First-principles data

| formula | symmetry | case | functional | remark | result |
|---|---|---|---|---|---|
| monoclinic Zr3V2Se10 | C2/m | - | PBEsol+DMFT | - | maximum long-time d-shell magnetic moment in the paramagnetic phase 1.194 Bohr magnetons; largest instantaneous d-electron local moment 2.043 Bohr magnetons; quasiparticle mass renormalisation 2.126 |
| MnCu4In3 | P3m1 | - | PBEsol+DMFT | - | maximum long-time d-shell magnetic moment in the paramagnetic phase 3.875 Bohr magnetons; largest instantaneous d-electron local moment 3.963 Bohr magnetons |
| wurtzite MnS | - | under 6 GPa pressure | PBEsol+DMFT | not the ground state | maximum long-time d-shell magnetic moment in the paramagnetic phase 0.509 Bohr magnetons; largest instantaneous d-electron local moment 2.030 Bohr magnetons; quasiparticle mass renormalisation 1.627 |
| Li2MnSnSe4 | I-4 | +1.5% biaxial strain in the (110) plane | PBEsol+DMFT | - | maximum long-time d-shell magnetic moment in the paramagnetic phase 4.799 Bohr magnetons; largest instantaneous d-electron local moment 4.820 Bohr magnetons |
| orthorhombic Co2PtSiGe | Amm2 | - | PBEsol+DMFT | - | maximum long-time d-shell magnetic moment in the paramagnetic phase 0.446 Bohr magnetons; largest instantaneous d-electron local moment 1.454 Bohr magnetons; quasiparticle mass renormalisation 1.754 |
| CuO | R3m | +1.6% biaxial strain in the (0001) plane | PBEsol+DMFT | - | maximum long-time d-shell magnetic moment in the paramagnetic phase 0.939 Bohr magnetons; largest instantaneous d-electron local moment 0.974 Bohr magnetons |
| tetragonal CoAlSn | I4mm | - | PBEsol+DMFT | - | maximum long-time d-shell magnetic moment in the paramagnetic phase 0.130 Bohr magnetons; largest instantaneous d-electron local moment 1.351 Bohr magnetons; quasiparticle mass renormalisation 1.274 |
| monoclinic Fe5Co2Ni5 | C2/m | - | PBEsol+DMFT | - | maximum long-time d-shell magnetic moment in the paramagnetic phase 2.050 Bohr magnetons; largest instantaneous d-electron local moment 2.486 Bohr magnetons |
| tetragonal Rb2NbSeCl5 | I4mm | - | PBEsol+DMFT | - | maximum long-time d-shell magnetic moment in the paramagnetic phase 0.000 Bohr magnetons; largest instantaneous d-electron local moment 1.563 Bohr magnetons |
| tetragonal PtNi6Au | P4/mmm | (001) biaxial strain, ε_∥ = -2.25%, ε_⊥ = 0 | PBEsol+DMFT | - | maximum long-time d-shell magnetic moment in the paramagnetic phase 0.334 Bohr magnetons; largest instantaneous d-electron local moment 1.042 Bohr magnetons; quasiparticle mass renormalisation 2.059 |
| triclinic Cu3As2O8 | P-1 | [100] axis strained uniaxially by -1.5% | PBEsol+DMFT | not the ground state | maximum long-time d-shell magnetic moment in the paramagnetic phase 0.896 Bohr magnetons; largest instantaneous d-electron local moment 0.957 Bohr magnetons |
| orthorhombic FeZn5 | Cmmm | - | PBEsol+DMFT | - | maximum long-time d-shell magnetic moment in the paramagnetic phase 1.471 Bohr magnetons; largest instantaneous d-electron local moment 2.007 Bohr magnetons; quasiparticle mass renormalisation 4.796 |
| cubic Fe3As | Pm-3m | - | PBEsol+DMFT | - | maximum long-time d-shell magnetic moment in the paramagnetic phase 1.907 Bohr magnetons; largest instantaneous d-electron local moment 2.402 Bohr magnetons; quasiparticle mass renormalisation 5.339 |
| Fe5Al3 | Cmmm | -0.75% uniaxial strain along [001] | PBEsol+DMFT | - | maximum long-time d-shell magnetic moment in the paramagnetic phase 2.060 Bohr magnetons; largest instantaneous d-electron local moment 2.438 Bohr magnetons |
| tetragonal Ti2Ir3Ni2Al3 | P4mm | - | PBEsol+DMFT | - | maximum long-time d-shell magnetic moment in the paramagnetic phase 0.209 Bohr magnetons; largest instantaneous d-electron local moment 1.597 Bohr magnetons; quasiparticle mass renormalisation 1.179 |
| rhombohedral PtNi3S6 | R-3 | R-3 site ordering, fraction of unlike pairs = 50% | PBEsol+DMFT | - | maximum long-time d-shell magnetic moment in the paramagnetic phase 0.221 Bohr magnetons; largest instantaneous d-electron local moment 1.128 Bohr magnetons; quasiparticle mass renormalisation 1.319 |
| hexagonal Ti5Si | P-62m | under 5 GPa pressure | PBEsol+DMFT | - | maximum long-time d-shell magnetic moment in the paramagnetic phase 0.148 Bohr magnetons; largest instantaneous d-electron local moment 1.668 Bohr magnetons; quasiparticle mass renormalisation 1.190 |
| orthorhombic LiCoN | Pmn2_1 | (010) biaxial strain, ε_∥ = +4.5%, ε_⊥ = 0 | PBEsol+DMFT | - | maximum long-time d-shell magnetic moment in the paramagnetic phase 0.377 Bohr magnetons; largest instantaneous d-electron local moment 1.632 Bohr magnetons; quasiparticle mass renormalisation 1.565 |
| monoclinic FeAuSb4 | P2/m | (001) plane strained biaxially by -3% | PBEsol+DMFT | - | maximum long-time d-shell magnetic moment in the paramagnetic phase 0.322 Bohr magnetons; largest instantaneous d-electron local moment 1.640 Bohr magnetons; quasiparticle mass renormalisation 1.265 |
| trigonal VTaSiC3 | P3m1 | - | PBEsol+DMFT | - | maximum long-time d-shell magnetic moment in the paramagnetic phase 0.194 Bohr magnetons; largest instantaneous d-electron local moment 1.702 Bohr magnetons; quasiparticle mass renormalisation 1.114 |
| tetragonal LaCoSn6 | P4/mmm | - | PBEsol+DMFT | - | maximum long-time d-shell magnetic moment in the paramagnetic phase 0.299 Bohr magnetons; largest instantaneous d-electron local moment 1.371 Bohr magnetons; quasiparticle mass renormalisation 1.163 |
| orthorhombic Rb4ZrTiAs4 | I222 | in the unit cell of Rb4ZrTiSb4 | PBEsol+DMFT | - | maximum long-time d-shell magnetic moment in the paramagnetic phase 0.000 Bohr magnetons; largest instantaneous d-electron local moment 1.537 Bohr magnetons |
| La3Ni2N6 | I4/mmm | - | PBEsol+DMFT | not the ground state | maximum long-time d-shell magnetic moment in the paramagnetic phase 0.026 Bohr magnetons; largest instantaneous d-electron local moment 0.919 Bohr magnetons; quasiparticle mass renormalisation 1.036 |
| rhombohedral TiPt2Al4 | R-3m | (11-20) plane strained biaxially by +1.5% | PBEsol+DMFT | - | maximum long-time d-shell magnetic moment in the paramagnetic phase 0.600 Bohr magnetons; largest instantaneous d-electron local moment 1.744 Bohr magnetons; quasiparticle mass renormalisation 1.368 |
| InCrO2 | C2/m | +0.75% biaxial strain in the (010) plane | PBEsol+DMFT | - | maximum long-time d-shell magnetic moment in the paramagnetic phase 2.924 Bohr magnetons; largest instantaneous d-electron local moment 3.068 Bohr magnetons |
| trigonal InMnVCl6 | P312 | - | PBEsol+DMFT | - | maximum long-time d-shell magnetic moment in the paramagnetic phase 4.839 Bohr magnetons; largest instantaneous d-electron local moment 4.855 Bohr magnetons |
| tetragonal Sr2CrTaO6 | P4/mbm | - | PBEsol+DMFT | not the ground state | maximum long-time d-shell magnetic moment in the paramagnetic phase 2.885 Bohr magnetons; largest instantaneous d-electron local moment 3.033 Bohr magnetons |
| VW3 | Immm | - | PBEsol+DMFT | - | maximum long-time d-shell magnetic moment in the paramagnetic phase 0.079 Bohr magnetons; largest instantaneous d-electron local moment 1.785 Bohr magnetons; quasiparticle mass renormalisation 1.071 |
| orthorhombic La3LuCo4Sn2 | Amm2 | under 1.5 GPa pressure | PBEsol+DMFT | - | maximum long-time d-shell magnetic moment in the paramagnetic phase 0.417 Bohr magnetons; largest instantaneous d-electron local moment 1.471 Bohr magnetons; quasiparticle mass renormalisation 1.595 |
| hexagonal Mn3Sn | P6_3/mmc | shear strain of +2.4% between the [0001] and [1-100] directions | PBEsol+DMFT | - | maximum long-time d-shell magnetic moment in the paramagnetic phase 2.063 Bohr magnetons; largest instantaneous d-electron local moment 2.712 Bohr magnetons |
| monoclinic Mn2Hg2SeTe3 | Cm | - | PBEsol+DMFT | - | maximum long-time d-shell magnetic moment in the paramagnetic phase 4.407 Bohr magnetons; largest instantaneous d-electron local moment 4.455 Bohr magnetons |
| monoclinic Sr2Mo3O8 | C2/m | - | PBEsol+DMFT | - | maximum long-time d-shell magnetic moment in the paramagnetic phase 0.109 Bohr magnetons; largest instantaneous d-electron local moment 1.630 Bohr magnetons |